Within r²SCAN's bands fitted to HSE06's (with spin-orbit coupling), orthorhombic Mg$_{2}$TaN$_{3}$ (Cmc2$_{1}$) is found to have a band gap of the bands used, in HSE06 with spin-orbit coupling of 4.12 eV.
Within r2SCAN, the (11-21) facet of hexagonal Sc$_{6}$MnBi$_{2}$ (P-62m) is found to have a surface energy of 1.15 J/m².
rhombohedral Sc$_{2}$CBr$_{2}$ (R-3m) was studied in HSE06+D3, where its calculated band gap equals 1.44 eV.
Within r²SCAN+U, monoclinic VSbO$_{5}$ (C2/c) is found to have a density of 4.36 g/cm³ and an energy above competing phases of -34 meV/atom.
monoclinic LiWP$_{2}$O$_{7}$ (C2) was studied in r²SCAN+U, where its formation energy equals -2.35 eV per atom.
Within HSE06, rhombohedral NdBrF$_{2}$ (R-3m) (remark: 4f levels left out) is found to have a calculated least direct gap of 6.24 eV.
Within Boltzmann equation in the hybrid HSE06, InAlO3 (P63/mmc) (temperature: 300) is found to have a mean lattice thermal conductivity at 300 K by the Boltzmann equation in HSE06 of 27.36 W/(m K), a lattice thermal conductivity in its worst direction at 300 K by the Boltzmann equation in HSE06 of 24.50 W/(m K), a ratio of the best direction's lattice thermal conductivity to the worst's at 300 K by the Boltzmann equation in HSE06 of 1.17, a mean width of the phonons, as a share of their frequency, at 300 K by the Boltzmann equation in HSE06 of 1.08 % and a share of the lattice thermal conductivity that is tunnelling between modes at 300 K by the Boltzmann equation in HSE06 of 1.03 %.
orthorhombic dicobalt germanide (Pnma) was studied in Meep, on r²SCAN, where its wire-grid extinction ratio at 365 nm equals 22.2 dB and its wire-grid transmittance at 365 nm equals 65 %.
tetragonal BaPd$_{2}$Sb$_{2}$ (P4/nmm) was studied in r2SCAN, where its highest vibration at Γ, without the longitudinal shift equals 154 cm⁻¹ and its lowest optical vibration equals -23 cm⁻¹.
Within r²SCAN+U, triclinic Fe$_{15}$O$_{16}$ (P1) is found to have a volume of 10.7 Å³ per atom.
byströmite (magnesium antimonate) (gap: G0W0) was studied in r²SCAN with the gap of G₀W₀@r²SCAN, with independent particles, where its highest principal long-wave refractive index equals 1.90 and its energy of the single oscillator that stands for its dispersion equals 11.2 eV.
Pd8CuGe2 (Immm) was studied in r2SCAN, where its phonon-limited resistivity at 300 K along the best direction in r2SCAN, with any correction for spin-orbit coupling equals 10.71 μΩ cm.
Within r²SCANh, hexagonal Tl$_{3}$TaO$_{4}$ (P6$_{3}$) (remark: without LO-TO splitting) is found to have a highest zone-center phonon frequency of 847 cm⁻¹.
Within r²SCAN+U, MgCrO4 (Cmcm) is found to have a net magnetic moment of 0.00 μB per atom.
cubic Nb$_{6}$Co$_{16}$Si$_{7}$ (Fm-3m) was studied in r2SCAN, where its formation energy equals -0.47 eV per atom.
Within r2SCAN, monoclinic SrAuO$_{2}$ (C2/m) is found to have a bulk modulus of 92 GPa.
orthorhombic Ca$_{3}$Pr$_{3}$Si$_{4}$ (Amm2) was studied in r2SCAN, where its resistivity at 300 K equals 123.8 μΩ cm.
rhombohedral FeZrF$_{6}$ (R-3) was studied in r2SCAN, where its density equals 3.50 g/cm³, its energy above competing phases equals 23 meV/atom and its cohesive energy equals 5.35 eV/atom.
orthorhombic La$_{2}$Pt$_{3}$Si (Pmm2) was studied in PBEsol with the coupling to phonons, where its Sommerfeld coefficient γ equals 11.74 mJ/(mol K²).
tetragonal Zn$_{2}$OSe (I-42d) was studied in derived from AMSET without the carriers' screening of phonons (r²SCAN's bands fitted to HSE06's, with spin-orbit coupling), and from the phonons' Boltzmann equation (r²SCAN), where its peak figure of merit with holes at 900 K for the lattice scaled from 300 K equals 0.191.
Within r2SCAN, monoclinic Ga$_{3}$SiCN$_{3}$ (Pm) is found to have a shear modulus of 133 GPa and a Young's modulus of 328 GPa.
Within HSE06, cubic Cs$_{2}$Mg$_{2}$W$_{3}$O$_{12}$ (P2$_{1}$3) is found to have a calculated band gap of 6.39 eV.
zinc-blende ZnS (F-43m) was studied in r2SCAN, where its lattice thermal conductivity in its best direction at 300 K by the Boltzmann equation in r2SCAN equals 35.96 W/(m K).
Within HSE06 with spin-orbit coupling where it matters, over all directions, Cu2HgSiTe3S (Cm) is found to have a mean electron effective mass of 0.21 electron masses.